Task: estimate the ωB97M-V/C-PCM//B3LYP-D4 result for the aqueous cleavage of the Si-C bond of SiF3-CH2SiH3 (a cluster model of SiC or SiCO) by F⁻ with NH4⁺ (associative reaction path, 1 M etchant as a preformed complex, 3 added explicit waters) (remark: this method missed its lab check).
Answer: Gibbs energy of the reactant complex relative to the separated reactants (25 °C) 51.0 kJ/mol, Gibbs energy of the first transition state relative to the separated reactants (Si-F forms and Si-O forms, 25 °C) 81.8 kJ/mol, Gibbs energy of the intermediate relative to the separated reactants (adduct, 25 °C) 10.7 kJ/mol, Gibbs energy of the second transition state relative to the separated reactants (Si-C breaks and H transfer, 25 °C) 115.4 kJ/mol and Gibbs energy of the product complex relative to the separated reactants (25 °C) -103.7 kJ/mol

Task: estimate the r²SCAN+rVV10 result for NF3 adsorbate on the clean (110) surface of tantalum (molecularly adsorbed at 0.81 per nm²) (remark: at best metastable, as a reacted form is lower in r2SCAN+rVV10).
Answer: deformation energy of the surface 0.07 eV, deformation energy of the adsorbate 0.01 eV, interaction energy of the deformed adsorbate and surface -0.43 eV, nonlocal dispersion term of the adsorption energy -0.22 eV, zero-point energy change on adsorption -0.01 eV and highest harmonic wavenumber of the adsorbate 813 cm-1

Q: What does r²SCAN + harmonic transition-state theory give for F_i migration in Ti2AlC (P6_3/mmc) (in the (001) plane, along the fastest direction, HF and H2 at 1 bar each, hypothetical dilute solid solution with no compound phases) (remark: not checked against measurements; one saddle of the network is mostly a move of host atoms, with an assumed prefactor)?
A: The log10 of the permeability in atoms/(m s) (800 °C) is 15.7.

Task: estimate the RPBE//r²SCAN+rVV10 result for the ligand transfer F* + In(CH3)3 → CH3* + InF(CH3)2, which hands CH3 to a top Zr atom (originally bonded to 6 F) on beta-ZrF4 (-111) (simulation cell with a 1.80 nm² cross-section parallel to the surface) (remark: not checked against measurements).
Answer: reaction energy (from the separated reactants to the separated products) 1.19 eV, reaction energy (from the separated reactants to the adsorbed products, before desorption) 0.40 eV and desorption energy of the gaseous product 0.79 eV

Task: estimate the rev-vdW-DF2 result for HfHNF adsorbed on the Hf/N-terminated HfN(100) surface.
Answer: shortest bond from adsorbate Hf to surface N 2.09 Å, shortest bond from adsorbate Hf to surface Hf 2.99 Å, shortest bond from adsorbate F to surface Hf 2.21 Å, shortest bond from adsorbate H to surface Hf 2.07 Å, shortest bond from adsorbate N to surface Hf 2.02 Å and Hf-F bond length within the adsorbate 2.11 Å

Task: estimate the r²SCAN on r²SCAN+rVV10 geometries result for a C atom (in C8H21N2Si; bonded to 3 H and C; one of 3 alike) of reacted SiH2(NEt2)2 (split into C8H21N2Si (on W) and H (on W)) on clean W(110) (adsorbed at a surface density of 0.67 × 10¹⁴ per cm²) (remark: other products may be lower).
Answer: Bader charge of C (ground state) 0.01 e and range of the initial-state C 1s shifts over the like atoms (highest less lowest) 0.53 eV

Task: estimate the harmonic transition-state theory on rev-vdW-DF2 result for the surface reaction CF3C(O)CCOH_ads → CF3C(O)CCO_ads + H_ads on single-crystal Rh(100) (remark: this method missed its lab check on barriers).
Answer: log10 of the forward rate constant in s⁻¹ (200 °C) 2.5, log10 of the forward rate constant in s⁻¹ (300 °C) 4.5, log10 of the forward rate constant in s⁻¹ (400 °C) 5.8, log10 of the backward rate constant in s⁻¹ (300 °C, per site at unit coverages) 3.4 and log10 of the reaction probability per collision from the gas (300 °C) 0.0

Q: What does ωB97M-V//ωB97X-D3(BJ) give for the pre-reaction complex of the gas-phase insertion YCl3 + SiF2 → Y(SiClF2)Cl2 (spin-zero state) (remark: not checked against measurements)?
A: The enthalpy at 298 K relative to the separated reactants is -111.3 kJ/mol.

Task: estimate the r²SCAN on r²SCAN+rVV10 geometries result for intact adsorbed GaEt3 on bare monoclinic-phase HfO2 (001) substrate (adsorbed at a surface density of 0.95 × 10¹⁴ per cm²) (remark: the surface is metastable, as it has a lower form).
Answer: shift of the vacuum level by the adsorbate (relative to the adsorbate-free surface) -0.42 eV

Q: What does r²SCAN with HSE06 band edges give for N on Se's site in MgZn3Se4 (P-43m) (an ordered alloy, in the growth that favours it most, with chemical potentials relative to the elements of -1.03 eV for N and -1.7 eV for Se) (remark: not checked against measurements)?
A: The formation energy with Fermi level at valence band top (charge +2) is 3.16 eV, the formation energy with Fermi level at valence band top (charge +1) is 3.01 eV, the formation energy with Fermi level at valence band top (charge -1) is 3.14 eV and the formation energy with Fermi level in mid gap is 1.82 eV.

Q: What does r2SCAN meta-GGA give for a Zn atom (bonded to 4 O; 3.99 Å from the defect) at interstitial H (charge +1; as a hydroxyl; nearest metals Ga at 2.4 Å, Ga at 2.5 Å, Zn at 2.6 Å, Zn at 2.7 Å and Ga at 2.9 Å) in amorphous indium gallium zinc oxide with an atomic ratio of In:Ga:Zn = 1:3:6 (remark: such values missed their lab check; a learned potential made the glass)?
A: The quadrupole coupling C_Q of ⁶⁷Zn is -22.5 MHz and the field-gradient asymmetry η is 0.75.

Task: estimate the PBEsol on HSE06 geometries result for N on O's site next to P on Si's site in ZrSiO4 (I41/amd) (charge +1, spin 1/2, about Cs symmetry).
Answer: net spin on all the N atoms 0.73 electrons, net spin on all the O atoms 0.27 electrons, net spin on all the P atoms 0.01 electrons, net spin on all the Si atoms 0.00 electrons and net spin on all the Zr atoms -0.01 electrons

Task: estimate the HSE06 hybrid DFT result for C at an interstitial site neighboring a substitutional Zn impurity (C_i–Zn_Si) in c-silicon (total magnetic moment 0 μB for q = 0 and 1 μB for q = -1, metastable configuration at q = 0) (remark: the same atoms are lower as another defect; such energies were too low in their lab check).
Answer: vertical emission energy if radiative (electron capture at charge 0) 0.51 eV, vertical photoionization energy (electron release from charge -1) 0.65 eV, vertical emission energy if radiative (hole capture at charge -1) 0.49 eV and vertical photoionization energy (hole release from charge 0) 0.63 eV

Q: What does r²SCAN+rVV10 give for (Mg, Ta):HfO2, antipolar orthorhombic Pbca, Mg/(all cations) = 6.25%, Ta/(all cations) = 12.5% (σ = 0, single SQS configuration, Hf26Ta4Mg2O64) (remark: not checked against measurements)?
A: The shortest edge of the pseudocubic cell is 4.968 Å, the middle edge of the pseudocubic cell is 5.030 Å and the longest edge of the pseudocubic cell is 5.197 Å.

Q: What does LAK on r²SCAN geometries give for an In atom (bonded to 6 O; 2.54 Å from the defect) at interstitial H (charge +1; as a hydroxyl; nearest metals Zn at 2.2 Å, In at 2.5 Å, Zn at 2.5 Å, In at 2.5 Å and In at 2.6 Å) in amorphous In-Ga-Zn oxide (In:Ga:Zn = 5:1:6) (remark: such values missed their lab check, which had only other elements; a learned potential made the glass)?
A: The quadrupole coupling C_Q of ¹¹⁵In is 152 MHz.

Q: What does ωB97M-V/SMD//B3LYP-D4 give for the aqueous cleavage of the Si-O bond of Si(OSiH3)3-OH (a cluster model of SiO2) by water (helped by NH4⁺) (3 additional explicit H₂O, etchant at 1 mol L⁻¹, associative reaction path) (remark: this method missed its lab check)?
A: The gas-phase electronic part of the Gibbs energy barrier at 25 °C is 62.0 kJ/mol, the continuum solvation part of the Gibbs energy barrier at 25 °C is -46.9 kJ/mol, the zero-point part of the Gibbs energy barrier at 25 °C is 9.6 kJ/mol, the thermal enthalpy part of the Gibbs energy barrier at 25 °C is -9.2 kJ/mol and the entropic (-TΔS) part of the Gibbs energy barrier at 25 °C is 76.2 kJ/mol.

Task: estimate the r2SCAN meta-GGA result for an O atom (of a hydroxyl; neighbours Ga at 1.99 Å (which has 5 O), Zn at 2.25 Å (4 O), In at 2.28 Å (6 O); H at 1.003 Å; 1.0 Å from the defect) at interstitial H (charge +1; as a hydroxyl; nearest metals Zn at 2.3 Å, In at 2.4 Å, Ga at 2.6 Å, In at 2.6 Å and Ga at 2.8 Å) in amorphous indium gallium zinc oxide with an atomic ratio of In:Ga:Zn = 1:2:1 (remark: such values missed their lab check; a learned potential made the glass).
Answer: quadrupole coupling C_Q of ¹⁷O -4.49 MHz and field-gradient asymmetry η 0.68

Task: estimate the harmonic transition-state theory on RPBE//rev-vdW-DF2 result for the dissociation of adsorbed O2 into 2 O adatoms on Ir(111) at a Cp coverage of 1.2 nm⁻² (1.61 nm² of surface per periodic cell).
Answer: log10 of the forward rate constant in s⁻¹ (200 °C) 13.0, log10 of the forward rate constant in s⁻¹ (300 °C) 13.1, log10 of the forward rate constant in s⁻¹ (400 °C) 13.1 and log10 of the backward rate constant in s⁻¹ (300 °C, per site at unit coverages) -5.6

Task: estimate the HSE06 hybrid DFT result for an O vacancy near the interface of nitrided SiO2 on 4H-SiC(11-20) (0.6 Å into the amorphous SiO2 from interface 1, at a site bonded to 2 Si) (remark: one site in one model; this method missed its lab check).
Answer: transition level above valence band of 4H-SiC (+2/0) 0.24 eV, transition level below conduction band of 4H-SiC (+2/0) 2.89 eV, transition level above valence band of amorphous SiO2 (+2/0) 2.78 eV and transition level below conduction band of amorphous SiO2 (+2/0) 4.69 eV

Task: estimate the G0W0@r²SCAN + r²SCAN relaxation energies result for C incorporated on the Y sublattice (C_Y) in beta-yttrium fluoride (remark: the host's gap may be too narrow; not converged with the cell's size; not checked against measurements).
Answer: transition level above valence band (+1/-1) 5.80 eV and transition level above valence band (-1/-2) 7.21 eV

Task: estimate the ωB97M-V//ωB97X-D3(BJ) result for the abstraction WOF4(g) + SiCl3(g) → WOF3(g) + SiCl3F(g) (remark: this method missed its lab check on activation energies; strong spin-orbit coupling is left out).
Answer: activation enthalpy at 298 K (from separated reactants, doublet path) 24.2 kJ/mol

Q: What does HSE06 hybrid DFT give for Ca incorporated on the C sublattice (Ca_C) in 4H-silicon carbide (P6_3mc) (4H phase, off-center Ca_C(h) in the +2 charge state) (remark: rough, as its electronic state depends on the k-points)?
A: The distance from Ca to Si (the 2 nearest Si among the neighbors of Ca and of its starting site) is 2.36 Å, the stretching force constant between Ca and Si (the 2 nearest Si among the neighbors of Ca and of its starting site) is 13.0 eV/Å², the distance from Ca to C (the 2 nearest C among the neighbors of Ca and of its starting site) is 2.49 Å, the stretching force constant between Ca and C (the 2 nearest C among the neighbors of Ca and of its starting site) is 2.5 eV/Å², the distance from Ca to C (the 3rd to 4th nearest C among the neighbors of Ca and of its starting site) is 2.52 Å and the stretching force constant between Ca and C (the 3rd to 4th nearest C among the neighbors of Ca and of its starting site) is 2.2 eV/Å².

Task: estimate the r²SCAN+rVV10//rev-vdW-DF2 result for the reaction Ni(dmap)2* → Ni(dmap)* + dmap* on Al/Ni-terminated NiAl(110) precovered with 4.9 C2H5 per nm² (1.64 nm² cell, dmap: 1-dimethylamino-2-propoxide) (remark: the same calculation in rev-vdW-DF2 missed its lab check on clean surfaces' barriers; the layer rearranges into a higher form than its reference, and a lower one may exist; any barrier to entering the layer is left out; the saddle is mainly another motion than the bond's breaking; DFT didn't follow the whole path).
Answer: energy of the transition state relative to the gas-phase reactant -0.14 eV

Q: What does r²SCAN+rVV10 give for the reaction Ga-O + H2 → Ga-H + H-O of one molecule with one Ga-O bond in Ga2O3 with an amorphous structure (local geometry of one site selected for a low transition state: Ga–O 1.79 Å, Ga–O–Ga 103°, 4 O nearest neighbours at the attacked Ga, 2 Ga at the leaving O) (remark: a learned potential made the glass; other bonds change too; reducing the cations instead may be far more favourable; includes a lasting rearrangement of the glass)?
A: The zero-point correction to the transition-state energy (relative to the free gas and the empty glass) is 0.12 eV and the zero-point correction to the reaction energy (from the free gas and the empty glass) is 0.23 eV.